We ran r2SCAN+rVV10 on La3YSc3Se8 [R-3m] and found that its electrons per atom (filled shells, La 5d) is 2.1, its electrons per atom (filled shells, La 4f) is 0.2, its band centre from the Fermi level (filled shells, La 4f) is -2.52 eV, its electrons per atom (filled shells, Y 4d) is 1.9, its electrons per atom (filled shells, Sc 3d) is 1.8 and its band centre from the Fermi level (filled shells, Sc 3d) is -3.33 eV.

We ran r2SCAN meta-GGA on cubic Y₁₂Rh₆In [Im3̄] and found that its electrons per atom (filled shells, Y 4d) is 1.9, its band centre from the Fermi level (filled shells, Y 4d) is -1.64 eV, its electrons per atom (filled shells, Rh 4d) is 8.4, its band centre from the Fermi level (filled shells, Rh 4d) is -2.55 eV, its electrons per atom (filled shells, In 5s) is 1.2 and its band centre from the Fermi level (filled shells, In 5s) is -5.36 eV.

When La7CoPt4 [Cm] is calculated with r2SCAN meta-GGA, the electrons per atom (filled shells, Pt 5d) is 8.9 and the band centre from the Fermi level (filled shells, Pt 5d) is -3.64 eV.

We ran r2SCAN meta-GGA on trigonal SrBiRhO₆ [P3̄1c] and found that its electrons per atom (filled shells, Bi 6s) is 1.1, its band centre from the Fermi level (filled shells, Bi 6s) is -9.22 eV, its electrons per atom (filled shells, Bi 6p) is 1.1, its band centre from the Fermi level (filled shells, Bi 6p) is -4.62 eV, its electrons per atom (filled shells, Rh 4d) is 6.6 and its band centre from the Fermi level (filled shells, Rh 4d) is -4.38 eV.

When C18H14ClN3 [P-1] is calculated with r2SCAN+rVV10, the electrons per atom (filled shells, Cl 3p) is 5.1 and the band centre from the valence band top (filled shells, Cl 3p) is -4.36 eV.

We ran r2SCAN+rVV10 on FrYMnSe3 [Cmcm] and found that its electrons per atom (filled shells, Y 4d) is 1.8, its electrons per atom (filled shells, Mn 3d) is 5.4, its band centre from the valence band top (filled shells, Mn 3d) is -2.46 eV, its electrons per atom (filled shells, Se 4p) is 4.9 and its band centre from the valence band top (filled shells, Se 4p) is -1.93 eV.

When hexagonal Ca₂Ga [P6̄2m] is calculated with r2SCAN meta-GGA, the electrons per atom (filled shells, Ga 4s) is 1.7, the band centre from the Fermi level (filled shells, Ga 4s) is -5.62 eV, the electrons per atom (filled shells, Ga 4p) is 3.5 and the band centre from the Fermi level (filled shells, Ga 4p) is -0.95 eV.

When tetragonal YBi₂O₄I [P4/mmm] is calculated with r2SCAN meta-GGA, the electrons per atom (filled shells, O 2p) is 5.0, the band centre from the valence band top (filled shells, O 2p) is -2.74 eV, the electrons per atom (filled shells, I 5p) is 5.5 and the band centre from the valence band top (filled shells, I 5p) is -1.50 eV.

We ran r2SCAN+U on triclinic KMnHP₃O₁₀ [P1̄] and found that its electrons per atom (filled shells, P 3p) is 1.1, its band centre from the valence band top (filled shells, P 3p) is -6.28 eV, its electrons per atom (filled shells, O 2p) is 5.0 and its band centre from the valence band top (filled shells, O 2p) is -3.74 eV.

We ran r2SCAN+rVV10 on monoclinic Cs₃Ac₂ScS₆ [C2/m] and found that its electrons per atom (filled shells, S 3p) is 4.9 and its band centre from the valence band top (filled shells, S 3p) is -1.04 eV.

We ran r2SCAN meta-GGA on tetragonal La₂PdPt₄Zn₃ [P4̄m2] and found that its electrons per atom (filled shells, La 5d) is 2.2, its band centre from the Fermi level (filled shells, La 5d) is -3.03 eV, its electrons per atom (filled shells, La 4f) is 0.2, its band centre from the Fermi level (filled shells, La 4f) is -2.30 eV, its electrons per atom (filled shells, Pd 4d) is 9.4 and its band centre from the Fermi level (filled shells, Pd 4d) is -2.73 eV.

When trigonal MnGeTeO₆ [P312] is calculated with r2SCAN+U, the electrons per atom (filled shells, Mn 3d) is 5.1, the band centre from the valence band top (filled shells, Mn 3d) is -1.88 eV, the electrons per atom (filled shells, Ge 4s) is 0.6, the band centre from the valence band top (filled shells, Ge 4s) is -8.42 eV, the electrons per atom (filled shells, Ge 4p) is 0.9 and the band centre from the valence band top (filled shells, Ge 4p) is -5.43 eV.

When CuMg30TiO32 [P4/mmm] is calculated with r2SCAN+U, the electrons per atom (filled shells, Cu 3d) is 9.9, the band centre from the valence band top (filled shells, Cu 3d) is -0.80 eV, the electrons per atom (filled shells, Ti 3d) is 2.2, the band centre from the valence band top (filled shells, Ti 3d) is -4.13 eV, the electrons per atom (filled shells, O 2p) is 5.5 and the band centre from the valence band top (filled shells, O 2p) is -5.32 eV.

When La2Pt4CuSn3 [P-4m2] is calculated with r2SCAN meta-GGA, the electrons per atom (filled shells, Cu 3d) is 9.7, the band centre from the Fermi level (filled shells, Cu 3d) is -2.42 eV, the electrons per atom (filled shells, Sn 5s) is 1.4, the band centre from the Fermi level (filled shells, Sn 5s) is -8.00 eV, the electrons per atom (filled shells, Sn 5p) is 2.8 and the band centre from the Fermi level (filled shells, Sn 5p) is -3.34 eV.

When orthorhombic Sc₃GaO₆ [Cmc2₁] is calculated with r2SCAN meta-GGA, the electrons per atom (filled shells, O 2p) is 5.0 and the band centre from the valence band top (filled shells, O 2p) is -2.05 eV.

When Tl2NiO4 [Ima2] is calculated with r2SCAN+U, the electrons per atom (filled shells, Tl 6s) is 0.8, the band centre from the valence band top (filled shells, Tl 6s) is -5.37 eV, the electrons per atom (filled shells, Tl 6p) is 0.7, the band centre from the valence band top (filled shells, Tl 6p) is -3.30 eV, the electrons per atom (filled shells, Ni 3d) is 8.1 and the band centre from the valence band top (filled shells, Ni 3d) is -3.31 eV.